1. dissociation of gaseous Sn(SH)₄ into Sn(SH)₃ and SH: r²SCAN-D4//ωB97X-D3(BJ) (remark: not checked against measurements) dissociation energy at 0 K 2.72 eV
2. gas-phase dissociation ZnEt(nPr) → ZnEt + nPr: r²SCAN-D4//ωB97X-D3(BJ) (remark: not checked against measurements) dissociation energy at 0 K 2.61 eV